hexagonal GaN, Ge-Mn pair (Ge<sub>Ga</sub>–Mn<sub>Ga</sub>), charge +1, spin 2, about C1 symmetry, nucleus: Ga with 4 N at 1.94 to 1.95 Å, 3.16 Å from the atom with the most spin by HSE06 (remark: the isotropic part lacks core polarization) -> ⁶⁹Ga A-tensor eigenvalue of least magnitude 13.5 MHz, intermediate-magnitude principal value of the ⁶⁹Ga hyperfine tensor 14.5 MHz, gallium-69 hyperfine parameter along the principal axis of strongest coupling 17.1 MHz
β-Ga<sub>2</sub>O<sub>3</sub>, C-Mg pair (C<sub>O</sub>–Mg<sub>Ga</sub>), charge 0, spin 1/2, on the O site with 3 Ga at a mean 1.91 Å and the Ga site with 6 O at a mean 2.00 Å, about C1 symmetry, nucleus: Ga with 5 O at 1.97 to 2.08 Å and 1 C at 2.02 Å, 2.02 Å from the atom with the most spin by HSE06 (remark: the isotropic part lacks core polarization) -> ⁶⁹Ga A-tensor eigenvalue of least magnitude -28.7 MHz, intermediate-magnitude principal value of the ⁶⁹Ga hyperfine tensor -47.8 MHz, gallium-69 hyperfine parameter along the principal axis of strongest coupling -51.6 MHz
cubic GaP, O-Zn pair (O<sub>P</sub>–Zn<sub>Ga</sub>), charge -1, spin 1/2, about Cs symmetry, nucleus: Ga with 4 P at 2.35 to 2.37 Å, 3.92 Å from the atom with the most spin, mean of 2 alike by HSE06 (remark: this charge is never the stable one; the isotropic part lacks core polarization) -> ⁶⁹Ga A-tensor eigenvalue of least magnitude 139 MHz, intermediate-magnitude principal value of the ⁶⁹Ga hyperfine tensor 141 MHz, gallium-69 hyperfine parameter along the principal axis of strongest coupling 157 MHz